First-principles data

- quartz (SiO2) (space group P3_221, no. 154), Be incorporated on the Si sublattice, defect charge -1, electron spin 1/2, point symmetry ~C1: PBEsol on HSE06 geometries total spin population on the Be atoms -0.01 electrons, total spin population on the O atoms 0.99 electrons, total spin population on the Si atoms 0.01 electrons